First-principles data

DFT-r2SCAN gives a Se dopant on a P site in Ga4PAs2Sb (Amm2, No. 38) (1-in-4 replacement) a lattice constant a of 4.085 Å, a lattice constant b of 8.160 Å, a lattice constant c of 11.55 Å, a mean distance from the doped site to its 4 nearest neighbours of 2.610 Å and a change in volume per atom of 2.062 %.